First-principles data

Task: estimate the PBEsol ΔSCF on r²SCAN geometries result for a vacancy of Se in 2H-WSe2 (P63/mmc) (2H polytype, at the measured lattice, charge 0, atom: Se with 3 W at 2.49 Å, 3.5 Å from the defect) (remark: such values missed their lab check, which had only other elements).
Answer: Se 3d binding energy shift with respect to the pristine bulk -0.08 eV

Task: estimate the HSE06 ΔSCF on r²SCAN geometries result for Se on Si's site next to Sn on Si's site in diamond cubic Si (Fd-3m) (charge +2, atom: Se with 3 Si at 2.48 Å and 1 Sn at 2.74 Å, part of the defect) (remark: such values missed their lab check, which had only other elements; one k-point can split like atoms by about 0.3 eV; less sure, as charge may have moved towards the hole).
Answer: Se 3d core-level binding energy shift relative to substitutional Se on the Si site in charge state 0 1.25 eV